Calculated properties

Formula	Symmetry	Functional	Result
Rb3In(IO3)6	P-1	HSE06	theoretical band gap 4.21 eV
Cu2NiS3	Imm2	r2SCAN	nearest neighbours (Ni–S) 2.17 Å; nearest neighbours (Cu–S) 2.24 Å
Hf4CuC2	Cmcm	r2SCAN	electrons per atom (filled shells, Hf 5d) 2.9; band centre from the Fermi level (filled shells, Hf 5d) -2.46 eV; electrons per atom (filled shells, Cu 3d) 9.6; band centre from the Fermi level (filled shells, Cu 3d) -3.67 eV; electrons per atom (filled shells, C 2p) 3.4; band centre from the Fermi level (filled shells, C 2p) -3.16 eV
C10H14MnO9	P-1	r²SCAN+rVV10	energy of formation -0.69 eV/atom